First-principles data

α-cristobalite SiO2(101) with 4.9 single silanols per nm², band of the Si-O stretch of OH bonded to Si (mixed with the bend of OH bonded to Si; motion of the slab's own bonds; 5 modes per cell) at the reacting site before the step O-H* + RuCp2 → O-Ru(C5H5)* + CpH, 1.6 nm² cell
functional: r2SCAN+rVV10
remark: such values missed their lab check in r2SCAN+rVV10
intensity-weighted centroid of the harmonic frequencies: 915 1/cm
harmonic frequency of the deuterated isotopologue (D replacing H): 873 1/cm

monoclinic hafnium(IV) oxide, complex formed by Li at an interstitial site and a La dopant on a Hf site, charge +1, spin 1/2, about C1 symmetry, nucleus: La with 7 O at 2.23 to 2.47 Å, part of the defect, 4.44 Å from the atom with the most spin
functional: HSE
remark: the isotropic part lacks core polarization
¹³⁹La isotropic hyperfine coupling constant: 63.8 MHz
b(¹³⁹La) (A∥ = a_iso + 2b): 20.5 MHz

diamond cubic Si (space group Fd-3m), Pt on Si's site next to interstitial C, net spin 1 μB at charge +1 and 0 μB at charge 0, in a metastable form at charge +1
functional: DD-r2SCAN + one-dimensional multiphonon theory with HSE06 coupling
remark: the same atoms are lower as another defect; the spin is unsure; from an extrapolated curve; such values missed their lab check badly, and real capture can be far faster
hole capture cross section by direct multiphonon emission at 300 K for the defect in charge state 0: 2.8e-14 cm²

monoclinic ZrO2 (space group P21/c), N on O's site next to Sr on Zr's site, charge +2, spin 1/2, on the O site with 3 Zr at a mean 2.09 Å, about C1 symmetry, nucleus: Sr with 7 O at 2.28 to 3.05 Å, part of the defect, 3.39 Å from the atom with the most spin
functional: DD-PBE0 on HSE06 geometries
⁸⁷Sr quadrupolar coupling constant C_Q: 131 MHz
net unpaired spin inside the atomic Voronoi polyhedron: 0.001 electrons